DFT results

In experiments on CaCO3 (Pnma), the thermal conductivity is 2.23 W/(m K) (aragonite).
Task: estimate the Boltzmann equation in PET-MAD, on a structure that the potential relaxed and DFT didn't result for aragonite (CaCO3) (temperature: 300).
Answer: average κ_L at room temperature (MLIP, BTE) 2.05 W/(m·K), MLIP-BTE lattice thermal conductivity κ_L in the best-conducting direction at room temperature 2.19 W/(m·K), lowest principal lattice thermal conductivity (LTC) at room temperature from a phonon BTE calculation with a machine learning potential (MLP) 1.91 W/(m·K), lattice thermal conductivity anisotropy ratio κ_max/κ_min at room temperature (BTE, machine-learned potential) 1.15, Tr(κ_L)/3 of the isotope-pure crystal at room temperature from the phonon Boltzmann equation with an ML interatomic potential 2.09 W/(m·K) and phonon ⟨Γ/ω⟩ at room temperature (MLIP, BTE) 6.60 %

Q: What does Boltzmann equation in PET-MAD, on a structure that the potential relaxed and DFT didn't give for CaRh2O4 (space group Fd-3m) (temperature: 300)?
A: The average κ_L at room temperature (MLIP, BTE) is 17.95 W/(m·K), the MLIP-BTE lattice thermal conductivity κ_L in the best-conducting direction at room temperature is 17.95 W/(m·K), the lowest principal lattice thermal conductivity (LTC) at room temperature from a phonon BTE calculation with a machine learning potential (MLP) is 17.95 W/(m·K), the lattice thermal conductivity anisotropy ratio κ_max/κ_min at room temperature (BTE, machine-learned potential) is 1.00, the Tr(κ_L)/3 of the isotope-pure crystal at room temperature from the phonon Boltzmann equation with an ML interatomic potential is 18.07 W/(m·K) and the phonon ⟨Γ/ω⟩ at room temperature (MLIP, BTE) is 0.74 %.

Q: What does Boltzmann equation in PET-MAD, on a structure that the potential relaxed and DFT didn't give for AlTiBO5 (space group Pnma) (temperature: 300)?
A: The average κ_L at room temperature (MLIP, BTE) is 3.28 W/(m·K), the MLIP-BTE lattice thermal conductivity κ_L in the best-conducting direction at room temperature is 5.75 W/(m·K), the lowest principal lattice thermal conductivity (LTC) at room temperature from a phonon BTE calculation with a machine learning potential (MLP) is 1.77 W/(m·K), the lattice thermal conductivity anisotropy ratio κ_max/κ_min at room temperature (BTE, machine-learned potential) is 3.25, the Tr(κ_L)/3 of the isotope-pure crystal at room temperature from the phonon Boltzmann equation with an ML interatomic potential is 3.31 W/(m·K) and the phonon ⟨Γ/ω⟩ at room temperature (MLIP, BTE) is 5.40 %.

Q: What does Boltzmann equation in PET-MAD, on a structure that the potential relaxed and DFT didn't give for Na2MgSi (space group P63/mmc) (temperature: 300)?
A: The average κ_L at room temperature (MLIP, BTE) is 3.85 W/(m·K), the MLIP-BTE lattice thermal conductivity κ_L in the best-conducting direction at room temperature is 4.21 W/(m·K), the lowest principal lattice thermal conductivity (LTC) at room temperature from a phonon BTE calculation with a machine learning potential (MLP) is 3.14 W/(m·K), the lattice thermal conductivity anisotropy ratio κ_max/κ_min at room temperature (BTE, machine-learned potential) is 1.34, the Tr(κ_L)/3 of the isotope-pure crystal at room temperature from the phonon Boltzmann equation with an ML interatomic potential is 3.89 W/(m·K) and the phonon ⟨Γ/ω⟩ at room temperature (MLIP, BTE) is 2.18 %.

Experimentally, KF (Fm-3m) has a thermal conductivity of 7.1 W/(m K) (NaCl structure, 298 K).
Task: estimate the Boltzmann equation in PET-MAD, on a structure that the potential relaxed and DFT didn't result for KF (space group Fm-3m) (temperature: 300).
Answer: average κ_L at room temperature (MLIP, BTE) 7.14 W/(m·K), MLIP-BTE lattice thermal conductivity κ_L in the best-conducting direction at room temperature 7.14 W/(m·K), lowest principal lattice thermal conductivity (LTC) at room temperature from a phonon BTE calculation with a machine learning potential (MLP) 7.14 W/(m·K), lattice thermal conductivity anisotropy ratio κ_max/κ_min at room temperature (BTE, machine-learned potential) 1.00, Tr(κ_L)/3 of the isotope-pure crystal at room temperature from the phonon Boltzmann equation with an ML interatomic potential 7.19 W/(m·K) and phonon ⟨Γ/ω⟩ at room temperature (MLIP, BTE) 3.62 %

Q: What does Boltzmann equation in PET-MAD, on a structure that the potential relaxed and DFT didn't give for CdIn2GeN4 (space group I-42m) (temperature: 300, grain: 20)?
A: The average κ_L at room temperature (MLIP, BTE) is 34.48 W/(m·K), the MLIP-BTE lattice thermal conductivity κ_L in the best-conducting direction at room temperature is 35.63 W/(m·K), the lowest principal lattice thermal conductivity (LTC) at room temperature from a phonon BTE calculation with a machine learning potential (MLP) is 32.17 W/(m·K), the lattice thermal conductivity anisotropy ratio κ_max/κ_min at room temperature (BTE, machine-learned potential) is 1.11, the Tr(κ_L)/3 of the isotope-pure crystal at room temperature from the phonon Boltzmann equation with an ML interatomic potential is 36.54 W/(m·K) and the phonon ⟨Γ/ω⟩ at room temperature (MLIP, BTE) is 0.54 %.

Task: estimate the Boltzmann equation in PET-MAD, on a structure that the potential relaxed and DFT didn't result for BeCl2 (space group P42/nmc) (temperature: 300).
Answer: average κ_L at room temperature (MLIP, BTE) 19.12 W/(m·K), MLIP-BTE lattice thermal conductivity κ_L in the best-conducting direction at room temperature 28.42 W/(m·K), lowest principal lattice thermal conductivity (LTC) at room temperature from a phonon BTE calculation with a machine learning potential (MLP) 0.51 W/(m·K), lattice thermal conductivity anisotropy ratio κ_max/κ_min at room temperature (BTE, machine-learned potential) 55.88, Tr(κ_L)/3 of the isotope-pure crystal at room temperature from the phonon Boltzmann equation with an ML interatomic potential 20.23 W/(m·K) and phonon ⟨Γ/ω⟩ at room temperature (MLIP, BTE) 1.10 %

Q: What does Boltzmann equation in PET-MAD, on a structure that the potential relaxed and DFT didn't give for TiWFeCoZnAs3 (space group R3m) (temperature: 300)?
A: The average κ_L at room temperature (MLIP, BTE) is 7.91 W/(m·K), the MLIP-BTE lattice thermal conductivity κ_L in the best-conducting direction at room temperature is 9.54 W/(m·K), the lowest principal lattice thermal conductivity (LTC) at room temperature from a phonon BTE calculation with a machine learning potential (MLP) is 4.65 W/(m·K), the lattice thermal conductivity anisotropy ratio κ_max/κ_min at room temperature (BTE, machine-learned potential) is 2.05, the Tr(κ_L)/3 of the isotope-pure crystal at room temperature from the phonon Boltzmann equation with an ML interatomic potential is 7.99 W/(m·K) and the phonon ⟨Γ/ω⟩ at room temperature (MLIP, BTE) is 0.91 %.

Task: estimate the Boltzmann equation in PET-MAD, on a structure that the potential relaxed and DFT didn't result for Sr4Cu2O7 (space group P21/c) (temperature: 300).
Answer: average κ_L at room temperature (MLIP, BTE) 3.35 W/(m·K), MLIP-BTE lattice thermal conductivity κ_L in the best-conducting direction at room temperature 3.96 W/(m·K), lowest principal lattice thermal conductivity (LTC) at room temperature from a phonon BTE calculation with a machine learning potential (MLP) 2.95 W/(m·K), lattice thermal conductivity anisotropy ratio κ_max/κ_min at room temperature (BTE, machine-learned potential) 1.34, Tr(κ_L)/3 of the isotope-pure crystal at room temperature from the phonon Boltzmann equation with an ML interatomic potential 3.35 W/(m·K) and phonon ⟨Γ/ω⟩ at room temperature (MLIP, BTE) 3.12 %

Task: estimate the Boltzmann equation in PET-MAD, on a structure that the potential relaxed and DFT didn't result for AgCuIn2Te4 (space group I-4) (temperature: 300).
Answer: average κ_L at room temperature (MLIP, BTE) 3.22 W/(m·K), MLIP-BTE lattice thermal conductivity κ_L in the best-conducting direction at room temperature 3.25 W/(m·K), lowest principal lattice thermal conductivity (LTC) at room temperature from a phonon BTE calculation with a machine learning potential (MLP) 3.16 W/(m·K), lattice thermal conductivity anisotropy ratio κ_max/κ_min at room temperature (BTE, machine-learned potential) 1.03, Tr(κ_L)/3 of the isotope-pure crystal at room temperature from the phonon Boltzmann equation with an ML interatomic potential 3.24 W/(m·K) and phonon ⟨Γ/ω⟩ at room temperature (MLIP, BTE) 2.19 %

Q: What does Boltzmann equation in PET-MAD, on a structure that the potential relaxed and DFT didn't give for LaZnSbO (space group P4/nmm) (temperature: 300)?
A: The average κ_L at room temperature (MLIP, BTE) is 2.87 W/(m·K), the MLIP-BTE lattice thermal conductivity κ_L in the best-conducting direction at room temperature is 3.72 W/(m·K), the lowest principal lattice thermal conductivity (LTC) at room temperature from a phonon BTE calculation with a machine learning potential (MLP) is 1.15 W/(m·K), the lattice thermal conductivity anisotropy ratio κ_max/κ_min at room temperature (BTE, machine-learned potential) is 3.23, the Tr(κ_L)/3 of the isotope-pure crystal at room temperature from the phonon Boltzmann equation with an ML interatomic potential is 2.88 W/(m·K) and the phonon ⟨Γ/ω⟩ at room temperature (MLIP, BTE) is 2.87 %.

Q: What does Boltzmann equation in PET-MAD, on a structure that the potential relaxed and DFT didn't give for Zn2InPSe2 (space group P3m1) (temperature: 300)?
A: The average κ_L at room temperature (MLIP, BTE) is 13.89 W/(m·K), the MLIP-BTE lattice thermal conductivity κ_L in the best-conducting direction at room temperature is 14.74 W/(m·K), the lowest principal lattice thermal conductivity (LTC) at room temperature from a phonon BTE calculation with a machine learning potential (MLP) is 12.18 W/(m·K), the lattice thermal conductivity anisotropy ratio κ_max/κ_min at room temperature (BTE, machine-learned potential) is 1.21, the Tr(κ_L)/3 of the isotope-pure crystal at room temperature from the phonon Boltzmann equation with an ML interatomic potential is 14.45 W/(m·K) and the phonon ⟨Γ/ω⟩ at room temperature (MLIP, BTE) is 0.78 %.

Q: What does Boltzmann equation in PET-MAD, on a structure that the potential relaxed and DFT didn't give for calcite-type AlBO3 (space group R-3c) (temperature: 300)?
A: The average κ_L at room temperature (MLIP, BTE) is 40.60 W/(m·K), the MLIP-BTE lattice thermal conductivity κ_L in the best-conducting direction at room temperature is 41.01 W/(m·K), the lowest principal lattice thermal conductivity (LTC) at room temperature from a phonon BTE calculation with a machine learning potential (MLP) is 39.78 W/(m·K), the lattice thermal conductivity anisotropy ratio κ_max/κ_min at room temperature (BTE, machine-learned potential) is 1.03, the Tr(κ_L)/3 of the isotope-pure crystal at room temperature from the phonon Boltzmann equation with an ML interatomic potential is 41.17 W/(m·K) and the phonon ⟨Γ/ω⟩ at room temperature (MLIP, BTE) is 0.59 %.

Q: What does Boltzmann equation in PET-MAD, on a structure that the potential relaxed and DFT didn't give for KYMg4Te6 (space group P-3m1) (temperature: 300)?
A: The average κ_L at room temperature (MLIP, BTE) is 4.44 W/(m·K), the MLIP-BTE lattice thermal conductivity κ_L in the best-conducting direction at room temperature is 5.77 W/(m·K), the lowest principal lattice thermal conductivity (LTC) at room temperature from a phonon BTE calculation with a machine learning potential (MLP) is 1.79 W/(m·K), the lattice thermal conductivity anisotropy ratio κ_max/κ_min at room temperature (BTE, machine-learned potential) is 3.21, the Tr(κ_L)/3 of the isotope-pure crystal at room temperature from the phonon Boltzmann equation with an ML interatomic potential is 4.63 W/(m·K) and the phonon ⟨Γ/ω⟩ at room temperature (MLIP, BTE) is 1.10 %.

Q: What does Boltzmann equation in PET-MAD, on a structure that the potential relaxed and DFT didn't give for Ag3Cd3Ga11Te20 (space group R3) (temperature: 300)?
A: The average κ_L at room temperature (MLIP, BTE) is 0.21 W/(m·K), the MLIP-BTE lattice thermal conductivity κ_L in the best-conducting direction at room temperature is 0.25 W/(m·K), the lowest principal lattice thermal conductivity (LTC) at room temperature from a phonon BTE calculation with a machine learning potential (MLP) is 0.19 W/(m·K), the lattice thermal conductivity anisotropy ratio κ_max/κ_min at room temperature (BTE, machine-learned potential) is 1.32, the Tr(κ_L)/3 of the isotope-pure crystal at room temperature from the phonon Boltzmann equation with an ML interatomic potential is 0.21 W/(m·K) and the phonon ⟨Γ/ω⟩ at room temperature (MLIP, BTE) is 5.14 %.

Q: What does Boltzmann equation in PET-MAD, on a structure that the potential relaxed and DFT didn't give for MgAlIrS4 (space group Imma) (temperature: 300)?
A: The average κ_L at room temperature (MLIP, BTE) is 14.92 W/(m·K), the MLIP-BTE lattice thermal conductivity κ_L in the best-conducting direction at room temperature is 19.53 W/(m·K), the lowest principal lattice thermal conductivity (LTC) at room temperature from a phonon BTE calculation with a machine learning potential (MLP) is 12.48 W/(m·K), the lattice thermal conductivity anisotropy ratio κ_max/κ_min at room temperature (BTE, machine-learned potential) is 1.57, the Tr(κ_L)/3 of the isotope-pure crystal at room temperature from the phonon Boltzmann equation with an ML interatomic potential is 15.09 W/(m·K) and the phonon ⟨Γ/ω⟩ at room temperature (MLIP, BTE) is 0.77 %.

Task: estimate the Boltzmann equation in PET-MAD, on a structure that the potential relaxed and DFT didn't result for TlGaSiO4 (space group Pna21) (temperature: 300).
Answer: average κ_L at room temperature (MLIP, BTE) 0.81 W/(m·K), MLIP-BTE lattice thermal conductivity κ_L in the best-conducting direction at room temperature 0.88 W/(m·K), lowest principal lattice thermal conductivity (LTC) at room temperature from a phonon BTE calculation with a machine learning potential (MLP) 0.74 W/(m·K), lattice thermal conductivity anisotropy ratio κ_max/κ_min at room temperature (BTE, machine-learned potential) 1.20, Tr(κ_L)/3 of the isotope-pure crystal at room temperature from the phonon Boltzmann equation with an ML interatomic potential 0.81 W/(m·K) and phonon ⟨Γ/ω⟩ at room temperature (MLIP, BTE) 5.10 %

Q: What does Boltzmann equation in PET-MAD, on a structure that the potential relaxed and DFT didn't give for Mg3Co7Pt3Au13O26 (space group R3) (temperature: 300, grain: 50)?
A: The average κ_L at room temperature (MLIP, BTE) is 14.11 W/(m·K), the MLIP-BTE lattice thermal conductivity κ_L in the best-conducting direction at room temperature is 17.95 W/(m·K), the lowest principal lattice thermal conductivity (LTC) at room temperature from a phonon BTE calculation with a machine learning potential (MLP) is 12.19 W/(m·K), the lattice thermal conductivity anisotropy ratio κ_max/κ_min at room temperature (BTE, machine-learned potential) is 1.47, the Tr(κ_L)/3 of the isotope-pure crystal at room temperature from the phonon Boltzmann equation with an ML interatomic potential is 14.17 W/(m·K) and the phonon ⟨Γ/ω⟩ at room temperature (MLIP, BTE) is 0.60 %.

Task: estimate the Boltzmann equation in PET-MAD, on a structure that the potential relaxed and DFT didn't result for Ca2TeO5 (space group Pna21) (temperature: 300).
Answer: average κ_L at room temperature (MLIP, BTE) 1.07 W/(m·K), MLIP-BTE lattice thermal conductivity κ_L in the best-conducting direction at room temperature 1.15 W/(m·K), lowest principal lattice thermal conductivity (LTC) at room temperature from a phonon BTE calculation with a machine learning potential (MLP) 0.94 W/(m·K), lattice thermal conductivity anisotropy ratio κ_max/κ_min at room temperature (BTE, machine-learned potential) 1.23, Tr(κ_L)/3 of the isotope-pure crystal at room temperature from the phonon Boltzmann equation with an ML interatomic potential 1.07 W/(m·K) and phonon ⟨Γ/ω⟩ at room temperature (MLIP, BTE) 7.07 %

Task: estimate the Boltzmann equation in PET-MAD, on a structure that the potential relaxed and DFT didn't result for Be2SiO4 (space group I-42d) (temperature: 300, grain: 20).
Answer: average κ_L at room temperature (MLIP, BTE) 89.91 W/(m·K), MLIP-BTE lattice thermal conductivity κ_L in the best-conducting direction at room temperature 90.40 W/(m·K), lowest principal lattice thermal conductivity (LTC) at room temperature from a phonon BTE calculation with a machine learning potential (MLP) 88.92 W/(m·K), lattice thermal conductivity anisotropy ratio κ_max/κ_min at room temperature (BTE, machine-learned potential) 1.02, Tr(κ_L)/3 of the isotope-pure crystal at room temperature from the phonon Boltzmann equation with an ML interatomic potential 91.14 W/(m·K) and phonon ⟨Γ/ω⟩ at room temperature (MLIP, BTE) 0.29 %

Task: estimate the Boltzmann equation in PET-MAD, on a structure that the potential relaxed and DFT didn't result for PbBi6O12 (space group P-1) (temperature: 300).
Answer: average κ_L at room temperature (MLIP, BTE) 1.03 W/(m·K), MLIP-BTE lattice thermal conductivity κ_L in the best-conducting direction at room temperature 1.26 W/(m·K), lowest principal lattice thermal conductivity (LTC) at room temperature from a phonon BTE calculation with a machine learning potential (MLP) 0.88 W/(m·K), lattice thermal conductivity anisotropy ratio κ_max/κ_min at room temperature (BTE, machine-learned potential) 1.43, Tr(κ_L)/3 of the isotope-pure crystal at room temperature from the phonon Boltzmann equation with an ML interatomic potential 1.03 W/(m·K) and phonon ⟨Γ/ω⟩ at room temperature (MLIP, BTE) 7.45 %

Task: estimate the Boltzmann equation in PET-MAD, on a structure that the potential relaxed and DFT didn't result for CdAs2 (space group I4122) (temperature: 300).
Answer: average κ_L at room temperature (MLIP, BTE) 3.21 W/(m·K), MLIP-BTE lattice thermal conductivity κ_L in the best-conducting direction at room temperature 4.51 W/(m·K), lowest principal lattice thermal conductivity (LTC) at room temperature from a phonon BTE calculation with a machine learning potential (MLP) 2.57 W/(m·K), lattice thermal conductivity anisotropy ratio κ_max/κ_min at room temperature (BTE, machine-learned potential) 1.76, Tr(κ_L)/3 of the isotope-pure crystal at room temperature from the phonon Boltzmann equation with an ML interatomic potential 3.24 W/(m·K) and phonon ⟨Γ/ω⟩ at room temperature (MLIP, BTE) 1.90 %

Q: What does Boltzmann equation in PET-MAD, on a structure that the potential relaxed and DFT didn't give for SrMgPt2O6 (space group P-31m) (temperature: 300)?
A: The average κ_L at room temperature (MLIP, BTE) is 9.25 W/(m·K), the MLIP-BTE lattice thermal conductivity κ_L in the best-conducting direction at room temperature is 12.25 W/(m·K), the lowest principal lattice thermal conductivity (LTC) at room temperature from a phonon BTE calculation with a machine learning potential (MLP) is 3.24 W/(m·K), the lattice thermal conductivity anisotropy ratio κ_max/κ_min at room temperature (BTE, machine-learned potential) is 3.78, the Tr(κ_L)/3 of the isotope-pure crystal at room temperature from the phonon Boltzmann equation with an ML interatomic potential is 9.44 W/(m·K) and the phonon ⟨Γ/ω⟩ at room temperature (MLIP, BTE) is 1.20 %.

Q: What does Boltzmann equation in PET-MAD, on a structure that the potential relaxed and DFT didn't give for ScAlTeO6 (space group P42nm) (temperature: 300)?
A: The average κ_L at room temperature (MLIP, BTE) is 15.85 W/(m·K), the MLIP-BTE lattice thermal conductivity κ_L in the best-conducting direction at room temperature is 16.34 W/(m·K), the lowest principal lattice thermal conductivity (LTC) at room temperature from a phonon BTE calculation with a machine learning potential (MLP) is 14.86 W/(m·K), the lattice thermal conductivity anisotropy ratio κ_max/κ_min at room temperature (BTE, machine-learned potential) is 1.10, the Tr(κ_L)/3 of the isotope-pure crystal at room temperature from the phonon Boltzmann equation with an ML interatomic potential is 16.09 W/(m·K) and the phonon ⟨Γ/ω⟩ at room temperature (MLIP, BTE) is 1.11 %.

Q: What does Boltzmann equation in PET-MAD, on a structure that the potential relaxed and DFT didn't give for SnAs2 (space group C2/m) (temperature: 300)?
A: The average κ_L at room temperature (MLIP, BTE) is 13.04 W/(m·K), the MLIP-BTE lattice thermal conductivity κ_L in the best-conducting direction at room temperature is 25.34 W/(m·K), the lowest principal lattice thermal conductivity (LTC) at room temperature from a phonon BTE calculation with a machine learning potential (MLP) is 3.08 W/(m·K), the lattice thermal conductivity anisotropy ratio κ_max/κ_min at room temperature (BTE, machine-learned potential) is 8.22, the Tr(κ_L)/3 of the isotope-pure crystal at room temperature from the phonon Boltzmann equation with an ML interatomic potential is 13.51 W/(m·K) and the phonon ⟨Γ/ω⟩ at room temperature (MLIP, BTE) is 0.52 %.

Task: estimate the Boltzmann equation in PET-MAD, on a structure that the potential relaxed and DFT didn't result for CuPd3O4 (space group Pmna) (temperature: 300).
Answer: average κ_L at room temperature (MLIP, BTE) 36.10 W/(m·K), MLIP-BTE lattice thermal conductivity κ_L in the best-conducting direction at room temperature 40.05 W/(m·K), lowest principal lattice thermal conductivity (LTC) at room temperature from a phonon BTE calculation with a machine learning potential (MLP) 30.93 W/(m·K), lattice thermal conductivity anisotropy ratio κ_max/κ_min at room temperature (BTE, machine-learned potential) 1.29, Tr(κ_L)/3 of the isotope-pure crystal at room temperature from the phonon Boltzmann equation with an ML interatomic potential 38.21 W/(m·K) and phonon ⟨Γ/ω⟩ at room temperature (MLIP, BTE) 0.70 %

Q: What does Boltzmann equation in PET-MAD, on a structure that the potential relaxed and DFT didn't give for MgTe (space group F-43m) (temperature: 300)?
A: The average κ_L at room temperature (MLIP, BTE) is 17.02 W/(m·K), the MLIP-BTE lattice thermal conductivity κ_L in the best-conducting direction at room temperature is 17.02 W/(m·K), the lowest principal lattice thermal conductivity (LTC) at room temperature from a phonon BTE calculation with a machine learning potential (MLP) is 17.02 W/(m·K), the lattice thermal conductivity anisotropy ratio κ_max/κ_min at room temperature (BTE, machine-learned potential) is 1.00, the Tr(κ_L)/3 of the isotope-pure crystal at room temperature from the phonon Boltzmann equation with an ML interatomic potential is 17.86 W/(m·K) and the phonon ⟨Γ/ω⟩ at room temperature (MLIP, BTE) is 0.87 %.

Q: What does Boltzmann equation in PET-MAD, on a structure that the potential relaxed and DFT didn't give for PtHfO4 (space group Cmmm) (temperature: 300)?
A: The average κ_L at room temperature (MLIP, BTE) is 42.37 W/(m·K), the MLIP-BTE lattice thermal conductivity κ_L in the best-conducting direction at room temperature is 64.54 W/(m·K), the lowest principal lattice thermal conductivity (LTC) at room temperature from a phonon BTE calculation with a machine learning potential (MLP) is 26.87 W/(m·K), the lattice thermal conductivity anisotropy ratio κ_max/κ_min at room temperature (BTE, machine-learned potential) is 2.40, the Tr(κ_L)/3 of the isotope-pure crystal at room temperature from the phonon Boltzmann equation with an ML interatomic potential is 42.77 W/(m·K) and the phonon ⟨Γ/ω⟩ at room temperature (MLIP, BTE) is 0.79 %.

Task: estimate the Boltzmann equation in PET-MAD, on a structure that the potential relaxed and DFT didn't result for Zn3P2O8 (space group P21/c) (temperature: 300).
Answer: average κ_L at room temperature (MLIP, BTE) 2.20 W/(m·K), MLIP-BTE lattice thermal conductivity κ_L in the best-conducting direction at room temperature 2.47 W/(m·K), lowest principal lattice thermal conductivity (LTC) at room temperature from a phonon BTE calculation with a machine learning potential (MLP) 1.93 W/(m·K), lattice thermal conductivity anisotropy ratio κ_max/κ_min at room temperature (BTE, machine-learned potential) 1.28, Tr(κ_L)/3 of the isotope-pure crystal at room temperature from the phonon Boltzmann equation with an ML interatomic potential 2.21 W/(m·K) and phonon ⟨Γ/ω⟩ at room temperature (MLIP, BTE) 3.97 %

Task: estimate the Boltzmann equation in PET-MAD, on a structure that the potential relaxed and DFT didn't result for MgZn3O4 (space group P3m1) (temperature: 300, grain: 20).
Answer: average κ_L at room temperature (MLIP, BTE) 36.27 W/(m·K), MLIP-BTE lattice thermal conductivity κ_L in the best-conducting direction at room temperature 40.53 W/(m·K), lowest principal lattice thermal conductivity (LTC) at room temperature from a phonon BTE calculation with a machine learning potential (MLP) 27.76 W/(m·K), lattice thermal conductivity anisotropy ratio κ_max/κ_min at room temperature (BTE, machine-learned potential) 1.46, Tr(κ_L)/3 of the isotope-pure crystal at room temperature from the phonon Boltzmann equation with an ML interatomic potential 39.60 W/(m·K) and phonon ⟨Γ/ω⟩ at room temperature (MLIP, BTE) 0.78 %

Task: estimate the Boltzmann equation in PET-MAD, on a structure that the potential relaxed and DFT didn't result for Cd2SiS4 (space group I-4) (temperature: 300).
Answer: average κ_L at room temperature (MLIP, BTE) 4.39 W/(m·K), MLIP-BTE lattice thermal conductivity κ_L in the best-conducting direction at room temperature 4.80 W/(m·K), lowest principal lattice thermal conductivity (LTC) at room temperature from a phonon BTE calculation with a machine learning potential (MLP) 3.56 W/(m·K), lattice thermal conductivity anisotropy ratio κ_max/κ_min at room temperature (BTE, machine-learned potential) 1.35, Tr(κ_L)/3 of the isotope-pure crystal at room temperature from the phonon Boltzmann equation with an ML interatomic potential 4.47 W/(m·K) and phonon ⟨Γ/ω⟩ at room temperature (MLIP, BTE) 1.98 %

Task: estimate the Boltzmann equation in PET-OMat, on a structure that the potential relaxed and DFT didn't result for Ba3Gd2Te2O12 (space group Pn-3m) (temperature: 300).
Answer: average κ_L at room temperature (MLIP, BTE) 2.61 W/(m·K), MLIP-BTE lattice thermal conductivity κ_L in the best-conducting direction at room temperature 2.61 W/(m·K), lowest principal lattice thermal conductivity (LTC) at room temperature from a phonon BTE calculation with a machine learning potential (MLP) 2.61 W/(m·K), lattice thermal conductivity anisotropy ratio κ_max/κ_min at room temperature (BTE, machine-learned potential) 1.00, Tr(κ_L)/3 of the isotope-pure crystal at room temperature from the phonon Boltzmann equation with an ML interatomic potential 2.62 W/(m·K) and phonon ⟨Γ/ω⟩ at room temperature (MLIP, BTE) 2.22 %